At the r2SCAN level, Zr3Nb3Sn2Pb (P-62m, No. 189) shows a density of states within about 0.4 eV of the Fermi level of 0.949 states/eV per atom.
At the r²SCAN+D4 level, a neutral vacant In site (site 4 of 4) in In4Al3P7 (R3m, No. 160) (42-atom supercell, elemental reference states) shows a defect formation energy of 4.38 eV.
According to r2SCAN, a (110) surface slab of CrTi2Te4 (with a thickness of about 7 Å, orientation given in the ordered crystal's own axes) has a density of states within about 0.2 eV of the Fermi level of 0.247 states/eV per atom, a spin polarisation near the Fermi level of 99.98 % and a largest spin moment on one atom of 3.840 μB.
At the BEEF-vdW level, Cr on the vanadium site in MgV2P2O10 (C2/m, No. 12) (1 out of 6) (remark: doubtful: it includes the strain energy of another functional's geometry) shows a substitution energy of 2.04 eV.
At the HSE06 level, a Cs4CrTe4(110) slab (I-42m, No. 121) (10.6 Å thick film) (remark: doubtful: the step to a band edge, which was taken from another method's bands, may not hold here) shows a calculated band gap of 1.24 eV.
At the HSE06 level, Pt substituting for Co in C15 TiCo2 (Fd-3m) (1 in 16) shows a substitution energy of -1.44 eV.
At the HSE06 level, a V4NiGa(100) slab (Cmmm, No. 65) (7.8 Å thick film) shows a work function of 4.44 eV.
At the SG4 level, a neutral Sb-on-As antisite defect (site 3 of 3) in ordered InAs0.875Sb0.125 (P-4m2, No. 115) (32-atom supercell, elemental reference states) (remark: doubtful: it includes the strain energy of another functional's geometry) shows a defect formation energy of 0.28 eV.
According to PBEsol, a W2CoPt(100) slab (I4/mmm, No. 139) (9.4 Å thick film) has a surface energy of 3.37 J/m².
According to PBEsol+D3(BJ), a neutral vacant Cd site (site 1 of 4) in MgCd2Te3 (Cm, No. 8) (36-atom supercell) (remark: doubtful: the moment doesn't fit the electron count, so bands are partly filled on this k-mesh) has a net spin moment of the cell of 0.736 μB and a largest spin moment on one atom of 0.197 μB.
At the LDA level, the (110) surface of MgPd8 (I4/mmm) (11.7 Å film) (remark: doubtful: it includes the strain energy of another functional's geometry) shows a surface energy of 2.06 J/m².
According to PBEsol+U, Ca on the La site in LaCuO3 (R-3c, No. 167) (1 out of 8) has a density of states within about 0.4 eV of the Fermi level of 0.265 states/eV per atom.